Computed values

Formula	Case	Functional	Remark	Shortest bond length O-O [Å]	Longest bond length O-O [Å]	Height above the adsorbate-free surface's top heavy atom [Å]
hydroxyl-covered anatase TiO2(001) with a terminal OH density of 4.7 × 10¹⁴ cm⁻²	O atom (in C6H18N3O3Ti; bonded to 2 O) of the adsorbed product of the step O-Ti(NMe2)3* + O3 → O-Ti(NMe2)2(NMeCH2-OOOH)* (earlier: Ti(NMe2)4 binds at O-H and loses NMe2 as HNMe2), at a coverage of 0.78/nm²	r2SCAN+rVV10	the real surface's full reconstruction is left out; the product may have lower forms	1.41	1.45	1.6
(101)-oriented α-cristobalite SiO2 with a single-silanol surface concentration of 4.9 × 10¹⁴ cm⁻²	O atom (in C10H10O3Y; bonded to 2 O) of the adsorbed product of the step O-Y(C5H5)2* + O3 → O-Y(C5H5)(C5H5O3)* (earlier: YCp3 binds at O-H and loses Cp as CpH), at a coverage of 0.61/nm²	r2SCAN+rVV10	the product may have lower forms	1.43	1.44	2.4